DFT results

Au5La (P6/mmm, No. 191) by PET-OMat-S (machine-learned potential) => E_f -0.48 eV/atom
Ni6Ti7 (R-3m, No. 166) by PET-OMat-S (machine-learned potential) => E_f -0.38 eV/atom